First-principles data

r²SCAN50 predicts that CdSbBr in P21/m has a computed minimum direct energy gap of 3.464 eV.